Computed values

1. monoclinic arsenic selenide [C2/m, monoclinic], interstitial W atom (W_i), in the growth that favours it most, with chemical potentials relative to the elements of -1.43 eV for W: r2SCAN+rVV10 with HSE06 band edges (remark: a lower state may be missing; not checked against measurements) formation energy at the VBM for charge state +6 1.06 eV, formation energy at the VBM for charge state +4 1.03 eV, formation energy at the VBM for charge state +3 2.02 eV, formation energy at the VBM for charge state +2 2.05 eV, formation energy at the VBM for charge state +1 2.63 eV, formation energy at the VBM for charge state 0 3.22 eV
2. tetragonal PTO [P4mm, tetragonal], Si replacing O (Si_O), on the 1b site with 1 Ti neighbours at a mean 1.76 Å, in the growth that favours it most, with chemical potentials relative to the elements of -3.77 eV for Si and -2.69 eV for O: r2SCAN with HSE06 band edges (remark: a lower state may be missing; not checked against measurements) formation energy at the VBM for charge state +2 3.89 eV
3. cadmoselite (cadmium selenide), Sn replacing Se (Sn_Se), in the growth that favours it most, with chemical potentials relative to the elements of 0 eV for Sn and -1.45 eV for Se: r2SCAN+rVV10 with HSE06 band edges (remark: an unsure finite-size correction; not checked against measurements) formation energy at the VBM for charge state +4 -0.08 eV, formation energy at the VBM for charge state +3 0.34 eV
4. cubic yttria [Ia-3, cubic], Cl replacing O (Cl_O), in the growth that favours it most, with chemical potentials relative to the elements of -3.87 eV for Cl and -6.46 eV for O: r2SCAN with HSE06 band edges (remark: not checked against measurements) formation energy at the VBM for charge state +1 -2.84 eV, formation energy at the VBM for charge state -1 7.46 eV, formation energy (EF = Eg/2) -0.01 eV
5. C [Fd-3m], As on C's site, in the growth that favours it most, with chemical potentials relative to the elements of 0 eV for As and 0.12 eV for C: r2SCAN with HSE06 band edges (remark: not converged with the cell's size; not checked against measurements) formation energy at the VBM for charge state +1 5.90 eV, formation energy at the VBM for charge state 0 10.93 eV, formation energy (EF = Eg/2) 8.55 eV
6. rhombohedral yttrium oxyfluoride, S replacing F (S_F), in the growth that favours it most, with chemical potentials relative to the elements of -0.01 eV for S and -3.85 eV for F: r2SCAN with HSE06 band edges (remark: an unsure finite-size correction; not checked against measurements) formation energy at the VBM for charge state +5 -6.46 eV, formation energy at the VBM for charge state +4 -3.80 eV, formation energy at the VBM for charge state +3 -2.47 eV
7. beta-silicon carbide, interstitial P atom (P_i), in the growth that favours it most, with chemical potentials relative to the elements of 0 eV for P: r2SCAN with HSE06 band edges (remark: a lower state may be missing; an unsure finite-size correction; the guest may have taken a host atom's site; not checked against measurements) formation energy at the VBM for charge state +5 3.53 eV, formation energy at the VBM for charge state +3 4.79 eV
8. rutile stannic oxide, interstitial K atom (K_i), in the growth that favours it most, with chemical potentials relative to the elements of -1.5 eV for K: r2SCAN with HSE06 band edges (remark: a lower state may be missing; not checked against measurements) formation energy at the VBM for charge state +1 3.00 eV, formation energy (EF = Eg/2) 4.42 eV